Simulation summary

[GGA-PBEsol] tetragonal RuLaSi (P4/nmm, #129), Fe on the Ru site (FeRu), 1 of 8 replaced: substitution energy = 0.60 eV
[HSEsol] nevskite (BiSe) (P-3m1), neutral Se-on-Bi antisite (site 3 of 3), 36-atom cell (remark: doubtful: the step to a band edge, which was taken from another method's bands, may not hold here): calculated gap between filled and empty levels = 0.000 eV